## Zr<sub>2</sub>NbPd (P4/mmm), neutral Nb<sub>Pd</sub> center, 32-atom supercell, referenced to the pure elements
PET-OMAD-S (machine-learned potential) results
formation enthalpy: 2.0 eV

## YTl<sub>2</sub>BiS<sub>4</sub> (P2/m), neutral Bi<sub>Tl</sub> center (site 1 of 2), 32-atom supercell, referenced to the pure elements
LDA results
remark: doubtful: it includes the strain energy of another functional's geometry
formation enthalpy: 1.6 eV

## Sc<sub>2</sub>InAl<sub>3</sub>N<sub>6</sub> (P-3m1), neutral Sc<sub>Al</sub> center (site 2 of 2), 48-atom supercell, referenced to the pure elements
LDA results
remark: doubtful: it includes the strain energy of another functional's geometry
formation enthalpy: -1.3 eV

## Mo3VTe8 (P-6m2), neutral V-on-Te antisite (site 1 of 4), 36-atom cell, from the pure elements
MACE-MPA-0 (machine-learned potential) results
remark: doubtful: it includes the strain energy of another functional's geometry
formation enthalpy: 2.4 eV